Calculated properties

- substitutional gallium (Ga_Hf) near the interface in an amorphous HfO2-on-InGa3Zn2O8 stack, both layers amorphous, z = 2.6 Å into a-HfO2 (z = 0 at interface 2), bonding neighbors: 6 O: HISS (remark: one site in one model; shallow levels aren't counted) charge state stable throughout the band gap of amorphous InGa3Zn2O8 -1 e